Crystal; Case; Theory; Remark; Result
a 4-atom Nb cluster on monolayer WS2; lowest form found, unreacted with the surface; PBEsol; the same calculation in r2SCAN+rVV10 missed its lab check; "E_form per atom (vs. bulk metal) 2.69 eV; fragmentation energy, N → 2 + 2 atoms, both fragments adsorbed 3.57 eV"
a 6-atom Fe cluster on monolayer MoTe2; lowest form found, unreacted with the surface; r²SCAN+rVV10; "this method missed its lab check; a larger cell may hold a lower, longer shape"; "E_form per atom (vs. bulk metal) 2.03 eV; binding energy per atom relative to free atoms (positive = bound) 2.85 eV"
Co cluster (n = 6) deposited on α-cristobalite SiO2(101) with 4.9 Q³ (single) silanols per nm²; lowest-energy structure found, unreacted with the surface; r²SCAN+rVV10; "this method missed its lab check; may include a change of the surface itself; a much lower form may have been missed; rests on an intact structure that is metastable against reacting with the surface; the flat form may be barely stable, or a saddle; the flat form isn't level; the reference is hcp Co, though this method puts fcc lower"; E_form per atom (vs. bulk metal) 2.23 eV
Pt_2/β-Si3N4(10-10) with surface NH2 and NH densities of 4.5 and 4.5 nm⁻², respectively; lowest-energy structure found, unreacted with the surface; rev-vdW-DF2; "the same calculation in r2SCAN+rVV10 missed its lab check; may include a change of the surface itself; a lower flat form between the capping groups may have been missed"; E_form per atom (vs. bulk metal) 2.57 eV
Rh_5 on fully CH3-terminated Si(111) (one CH3 on each top Si atom); lowest-energy structure found, unreacted with the surface; r²SCAN+rVV10; "this method missed its lab check; an atom lies within the surface; may include a change of the surface itself; the lowest form lies wholly beneath the top layer; a much lower form may have been missed; the flat form isn't level"; "E_form per atom (vs. bulk metal) 0.18 eV; binding energy per atom relative to free atoms (positive = bound) 5.61 eV; fragmentation energy, N → 3 + 2 atoms, both fragments adsorbed 1.92 eV"
Ir_4 cluster on the clean m-WO3(001) surface; lowest-energy structure found, unreacted with the surface; PBEsol; the same calculation in r2SCAN+rVV10 missed its lab check; "E_form per atom (vs. bulk metal) 2.56 eV; binding energy per atom relative to free atoms (positive = bound) 5.82 eV; fragmentation energy, N → 2 + 2 atoms, both fragments adsorbed 3.01 eV"
supported Al cluster (5 atoms) on clean TiO2(110) in the rutile structure; lowest-energy structure found, unreacted with the surface; PBEsol; "the same calculation in r2SCAN+rVV10 missed its lab check; an atom lies within the surface; the lowest form lies wholly beneath the top layer; depends on the slab's thickness"; "E_form per atom (vs. bulk metal) -0.73 eV; binding energy per atom relative to free atoms (positive = bound) 4.54 eV; fragmentation energy, N → 3 + 2 atoms, both fragments adsorbed -1.67 eV"
cluster of 4 Al atoms on a single layer of 1T-SnS2; lowest-energy structure found, unreacted with the surface; PBEsol; "the same calculation in r2SCAN+rVV10 missed its lab check; rests on an intact structure that is metastable against reacting with the surface; the flat form isn't level"; "E_form per atom (vs. bulk metal) 0.53 eV; binding energy per atom relative to free atoms (positive = bound) 3.28 eV; fragmentation energy, N → 2 + 2 atoms, both fragments adsorbed 1.60 eV"
Mo2 cluster adsorbed on clean GaAs(110); most stable structure found, including reactions with the surface; rev-vdW-DF2; "the same calculation in r2SCAN+rVV10 missed its lab check; an atom lies within the surface; it reacts with the surface, and a lower structure may well be missing"; E_form per atom (vs. bulk metal) 2.04 eV
Pt2 cluster adsorbed on clean InP(110); most stable structure found, including reactions with the surface; PBEsol; "the same calculation in r2SCAN+rVV10 missed its lab check; may include a change of the surface itself; an atom lies within the surface; it reacts with the surface, and a lower structure may well be missing"; E_form per atom (vs. bulk metal) 0.16 eV
2-atom Ir cluster on bare C54 TiSi2, (001) face; most stable structure found, including reactions with the surface; r²SCAN+rVV10; "this method missed its lab check; it reacts with the surface, and a lower structure may well be missing; the thin slab distorts; the surface is metastable, as it has a lower form"; E_form per atom (vs. bulk metal) -1.78 eV